Calculated properties

1. P42/nmc ZrO2(001) on I-43d Bi4Si3O12(100), fit 2: r²SCAN+rVV10 minimum distance across the interface d_min 1.86 Å
2. hexagonal Ti(0001) on rhombohedral Cs2O(0001), coincidence cell 2: r²SCAN+rVV10 (remark: this method failed a lab check: work of separation) W_sep 0.468 J/m²
3. cubic AlAs(100) deposited on cubic CaS(100), coincidence cell 2: r²SCAN+rVV10 with HSE06 band edges valence band offset of the film with respect to the substrate 1.57 eV, conduction band offset of the film with respect to the substrate 0.158 eV
4. hexagonal TaSi2(10-11) on cubic GaN(110): r²SCAN+rVV10 (remark: this method failed a lab check: work of separation) W_sep 2.54 J/m²
5. tetragonal BiOI(001) deposited on cubic Cu3NbSe4(100): r²SCAN+rVV10 with HSE06 band edges valence band offset of the film with respect to the substrate -1.87 eV, conduction band offset of the film with respect to the substrate -2.01 eV
6. Hf2Ta4N3 (210) surface [P4_2/mnm, tetragonal]: r2SCAN meta-GGA surface energy σ 2.39 J/m²
7. tetragonal Sr2Nb5O9(001)/orthorhombic SrHfO3(010) contact: r²SCAN+rVV10 with HSE06 band edges (remark: this method failed a lab check: a barrier's change between two metals on one substrate) barrier height Φ_Bn 1.07 eV, barrier height Φ_Bp 4.67 eV
8. P-6m2 LiPd(10-11) on P63mc GaN(10-10): r²SCAN+rVV10 minimum distance across the interface d_min 1.98 Å, interface dipole (ID) -0.800 eV
9. tetragonal ZnGeAs2(110) on cubic TbNiSb(110): r²SCAN+rVV10 W_sep 1.46 J/m², minimum distance across the interface d_min 2.41 Å, interface dipole (ID) 1.07 eV
10. Mo in contact with GaP(001): r²SCAN with HSE06 band edges (remark: this method failed a lab check: a barrier's change between two contacts on one III–V crystal; this method failed a lab check: a barrier's change between two nitrides or other such compounds on Si or Ge) barrier height Φ_Bn 1.22 eV, barrier height Φ_Bp 1.01 eV; vs observed: Mo on GaP: Schottky barrier for electrons = 1.13 eV (300 K, n-type, chemically etched surface)
11. MgNb2O4 [Pbcm, orthorhombic]: GGA-PBEsol volume per atom 11.1 Å3/atom
12. rock-salt LiI(100) on trigonal CaMg2As2(10-11): r²SCAN+rVV10 W_sep 0.482 J/m², minimum distance across the interface d_min 2.58 Å, interface dipole (ID) -0.233 eV
13. ThNi2RuBe2 [Cmmm, orthorhombic]: r2SCAN meta-GGA mass density 9.74 g/cc, energy above the lowest-energy combination of other phases 19 meV atom⁻¹, cohesive energy E_c 5.33 eV atom⁻¹, DOS at E_F 0.45 per eV per atom
14. Pca21 Bi2MoO6(100) on Pm-3m SrTiO3(100): r²SCAN+rVV10 with HSE06 band edges valence band offset of the film with respect to the substrate -0.453 eV, conduction band offset of the film with respect to the substrate -0.743 eV
15. MAX-phase Ti2AlN(0001) on hexagonal InGaO3(0001): r²SCAN+rVV10 minimum distance across the interface d_min 1.92 Å, interface dipole (ID) 0.417 eV
16. PtTe2 on PtSSe: HSE06 with r²SCAN's spin-orbit shift calculated band gap E_g of the bottom layer 2.11 eV, calculated band gap E_g of the top layer 0.646 eV
17. Ti3P (111) surface [Pnma, orthorhombic]: GGA-PBEsol work function 3.64 eV
18. Cmcm Sr3Sn2O7(100) on P-4m2 AlGaAs2(001) [zincblende (100)]: r²SCAN+rVV10 W_sep 1.09 J/m², minimum distance across the interface d_min 1.91 Å, interface dipole (ID) -2.98 eV
19. cubic BaF2(111) on monoclinic ZrSe3(001): r²SCAN+rVV10 W_sep 0.285 J/m², minimum distance across the interface d_min 3.24 Å, interface dipole (ID) -0.0680 eV
20. hexagonal MoTe2(0001) deposited on trigonal MgCl2(0001): r²SCAN+rVV10 with HSE06 band edges valence band offset of the film with respect to the substrate 3.89 eV, conduction band offset of the film with respect to the substrate -1.90 eV
21. junction between PbSn0.75Hf0.25O3 and SrHfO3, strained to PbSn0.75Hf0.25O3 (001): a dielectric-dependent hybrid+SOC (remark: this method failed a lab check: barrier for electrons) conduction band offset of the second layer with respect to the first layer 1.63 eV
22. a-HfO2 with an AlW metal gate: r2SCAN meta-GGA (remark: a learned potential made the glass) separated-electrode WF 4.27 eV, unrelaxed W_sep 2.20 J/m²
23. rock-salt KF(100) on HfO2(010) (Pbca): r²SCAN+rVV10 W_sep 1.11 J/m², minimum distance across the interface d_min 2.06 Å, interface dipole (ID) -3.40 eV
24. TiO2(100) (P4_2/mnm) on cubic SrZrO3(100): r²SCAN+rVV10 W_sep 1.47 J/m², minimum distance across the interface d_min 1.92 Å, interface dipole (ID) 2.46 eV